Calculated properties

[PBEsol ΔSCF on r2SCAN+rVV10 geometries] bare Al(111) surface, surface Al atom (bonded to 6 Al, and to Cl and Ta of the adsorbate; 0.3 Å above the adsorbate-free surface's top heavy atom) beside the adsorbed product of the step TaCl5 → TaCl4* + Cl*, adsorbate coverage of 0.91 per nm² (remark: its lab check passed, but had no case like this; the product may have lower forms): Al 2p3/2 core-level binding energy (CLBE, Fermi-level reference, aligned to one measured peak) = 73.17 eV, Al 2p3/2 binding energy shift relative to the substrate peak = 0.53 eV
[HSE06 ΔSCF on r2SCAN+rVV10 geometries] AlN(0001), with three F for every four top Al atoms, surface Al atom (bonded to 3 N and F; 1.8 Å below the adsorbate-free surface's top heavy atom) beside intact adsorbed HCl, coverage 1.00 per nm² (remark: its lab check passed, but had no case like this; the slab has an unscreened polarization field; the slab's own field lowers the top's lines by roughly 0.55 eV against the substrate's; its calibration, in a metal, may not carry over; at best metastable, as a reacted form is lower; a bond of the surface opens): binding energy Eb of the aluminum 2p3/2 level with respect to the vacuum level of the surface without adsorbates (calibrated to one measured line) = 81.20 eV